First-principles data

When MgIBr [C2/m] is calculated with r2SCAN+rVV10, the mean atomic volume is 30.6 Å3/atom.